{"formula": "monoclinic zirconia", "sg": "P21/c, monoclinic", "case": "C substituting for O, charge +3, spin 1/2, on the O site with 3 Zr at a mean 2.09 Å, about C1 symmetry, nucleus: Zr with 6 O at 2.06 to 2.21 Å and 1 C at 2.33 Å, 2.33 Å from the atom with the most spin", "xc": "r²SCAN on HSE06 geometries", "remark": "the isotropic part lacks core polarization; in a test radical the isotropic part was over 25% off the all-electron value", "⁹¹Zr anisotropic hyperfine coupling constant b (A∥ = a + 2b) [MHz]": -11.2}